First-principles data

B0.529C0.114N0.357:H glass (30 at.% H, ρ = 2.038 g/cm³)
functional: r2SCAN+rVV10
remark: a learned potential made the glass; this method failed its lab check; its conductivities tend to be low
Allen-Feldman thermal conductivity at 300 K: 1.18 W m⁻¹ K⁻¹
300 K thermal diffusivity: 0.556 mm²/s

Ge2As3Sb2Te3 glass
functional: r2SCAN+rVV10
remark: a learned potential made the glass; this method failed its lab check; its conductivities tend to be low
Allen-Feldman thermal conductivity at 300 K: 0.146 W m⁻¹ K⁻¹
300 K thermal diffusivity: 0.112 mm²/s

amorphous Ge16As9Si7Se68
functional: r2SCAN+rVV10
remark: a learned potential made the glass; this method failed its lab check; its conductivities tend to be low
Allen-Feldman thermal conductivity at 300 K: 0.135 W m⁻¹ K⁻¹
300 K thermal diffusivity: 0.108 mm²/s

Si-La-B-O glass (cation ratio Si:La:B = 60:24:16)
functional: r2SCAN+rVV10
remark: a learned potential made the glass; this method failed its lab check; its conductivities tend to be low
Allen-Feldman thermal conductivity at 300 K: 0.643 W m⁻¹ K⁻¹
300 K thermal diffusivity: 0.348 mm²/s

germanium-antimony-tellurium-selenium glass (23 at.% Ge, 23 at.% Sb, 25 at.% Te and 29 at.% Se)
functional: r2SCAN+rVV10
remark: a learned potential made the glass; this method failed its lab check; its conductivities tend to be low
Allen-Feldman thermal conductivity at 300 K: 0.153 W m⁻¹ K⁻¹
300 K thermal diffusivity: 0.119 mm²/s

Zr-Al-Nb-Y-O glass (cation ratio Zr:Al:Nb:Y = 36:26:23:15)
functional: r2SCAN+rVV10
remark: a learned potential made the glass; this method failed its lab check; its conductivities tend to be low
Allen-Feldman thermal conductivity at 300 K: 0.994 W m⁻¹ K⁻¹
300 K thermal diffusivity: 0.406 mm²/s

Ti/Ta-doped HfO2 glass (9 cation % Ti and 8 cation % Ta)
functional: r2SCAN+rVV10
remark: a learned potential made the glass; this method failed its lab check; its conductivities tend to be low
Allen-Feldman thermal conductivity at 300 K: 0.843 W m⁻¹ K⁻¹
300 K thermal diffusivity: 0.331 mm²/s

Si29.1Ca9.2O50.6N11.1 glass
functional: r2SCAN+rVV10
remark: a learned potential made the glass; this method failed its lab check; its conductivities tend to be low
Allen-Feldman thermal conductivity at 300 K: 0.900 W m⁻¹ K⁻¹
300 K thermal diffusivity: 0.462 mm²/s

Ga-Si-W-Zn-O glass (cation ratio Ga:Si:W:Zn = 32:28:20:20)
functional: r2SCAN+rVV10
remark: a learned potential made the glass; this method failed its lab check; its conductivities tend to be low
Allen-Feldman thermal conductivity at 300 K: 0.578 W m⁻¹ K⁻¹
300 K thermal diffusivity: 0.276 mm²/s

Ti-Bi-Nb-O glass (cation ratio Ti:Bi:Nb = 42:33:25)
functional: r2SCAN+rVV10
remark: a learned potential made the glass; this method failed its lab check; its conductivities tend to be low
Allen-Feldman thermal conductivity at 300 K: 0.789 W m⁻¹ K⁻¹
300 K thermal diffusivity: 0.337 mm²/s

amorphous Sn73Zr27 oxide
functional: r2SCAN+rVV10
remark: a learned potential made the glass; this method failed its lab check; its conductivities tend to be low
Allen-Feldman thermal conductivity at 300 K: 0.835 W m⁻¹ K⁻¹
300 K thermal diffusivity: 0.347 mm²/s

Si32.5B9.2O17.5N40.8 glass
functional: r2SCAN+rVV10
remark: a learned potential made the glass; this method failed its lab check; its conductivities tend to be low
Allen-Feldman thermal conductivity at 300 K: 1.22 W m⁻¹ K⁻¹
300 K thermal diffusivity: 0.614 mm²/s

Si-Y-Zr-O glass (cation ratio Si:Y:Zr = 57:27:16)
functional: r2SCAN+rVV10
remark: a learned potential made the glass; this method failed its lab check; its conductivities tend to be low
Allen-Feldman thermal conductivity at 300 K: 0.729 W m⁻¹ K⁻¹
300 K thermal diffusivity: 0.355 mm²/s

gallium-germanium-antimony-tellurium glass (8 at.% Ga, 12 at.% Ge, 14 at.% Sb and 66 at.% Te)
functional: r2SCAN+rVV10
remark: a learned potential made the glass; this method failed its lab check; its conductivities tend to be low
Allen-Feldman thermal conductivity at 300 K: 0.144 W m⁻¹ K⁻¹
300 K thermal diffusivity: 0.122 mm²/s

Hf24.8Y8Mg7.2O42N18 glass
functional: r2SCAN+rVV10
remark: a learned potential made the glass; this method failed its lab check; its conductivities tend to be low
Allen-Feldman thermal conductivity at 300 K: 0.784 W m⁻¹ K⁻¹
300 K thermal diffusivity: 0.322 mm²/s

Zn-Ge-In-O glass (cation ratio Zn:Ge:In = 50:30:20)
functional: r2SCAN+rVV10
remark: a learned potential made the glass; this method failed its lab check; its conductivities tend to be low
Allen-Feldman thermal conductivity at 300 K: 0.671 W m⁻¹ K⁻¹
300 K thermal diffusivity: 0.273 mm²/s

germanium-selenium-sulfur glass (7 at.% Ge, 68 at.% Se and 25 at.% S)
functional: r2SCAN+rVV10
remark: a learned potential made the glass; this method failed its lab check; its conductivities tend to be low
Allen-Feldman thermal conductivity at 300 K: 0.127 W m⁻¹ K⁻¹
300 K thermal diffusivity: 0.0992 mm²/s

W-doped HfO2 glass (17 cation % W)
functional: r2SCAN+rVV10
remark: a learned potential made the glass; this method failed its lab check; its conductivities tend to be low
Allen-Feldman thermal conductivity at 300 K: 0.703 W m⁻¹ K⁻¹
300 K thermal diffusivity: 0.302 mm²/s

amorphous Si90Zr10 oxynitride with 76% N
functional: r2SCAN+rVV10
remark: a learned potential made the glass; this method failed its lab check; its conductivities tend to be low
Allen-Feldman thermal conductivity at 300 K: 1.16 W m⁻¹ K⁻¹
300 K thermal diffusivity: 0.561 mm²/s

amorphous Si58Al32P10 oxide
functional: r2SCAN+rVV10
remark: a learned potential made the glass; this method failed its lab check; its conductivities tend to be low
Allen-Feldman thermal conductivity at 300 K: 0.939 W m⁻¹ K⁻¹
300 K thermal diffusivity: 0.516 mm²/s

arsenic-tellurium-selenium glass (23 at.% As, 16 at.% Te and 61 at.% Se)
functional: r2SCAN+rVV10
remark: a learned potential made the glass; this method failed its lab check; its conductivities tend to be low
Allen-Feldman thermal conductivity at 300 K: 0.143 W m⁻¹ K⁻¹
300 K thermal diffusivity: 0.111 mm²/s

Ta-Ga-Nb-O glass (cation ratio Ta:Ga:Nb = 52:35:13)
functional: r2SCAN+rVV10
remark: a learned potential made the glass; this method failed its lab check; its conductivities tend to be low
Allen-Feldman thermal conductivity at 300 K: 0.686 W m⁻¹ K⁻¹
300 K thermal diffusivity: 0.311 mm²/s

Hf-Ta-Ge-O glass (cation ratio Hf:Ta:Ge = 74:18:8)
functional: r2SCAN+rVV10
remark: a learned potential made the glass; this method failed its lab check; its conductivities tend to be low
Allen-Feldman thermal conductivity at 300 K: 0.786 W m⁻¹ K⁻¹
300 K thermal diffusivity: 0.321 mm²/s

germanium-arsenic-tellurium glass (14 at.% Ge, 8 at.% As and 78 at.% Te)
functional: r2SCAN+rVV10
remark: a learned potential made the glass; this method failed its lab check; its conductivities tend to be low
Allen-Feldman thermal conductivity at 300 K: 0.126 W m⁻¹ K⁻¹
300 K thermal diffusivity: 0.110 mm²/s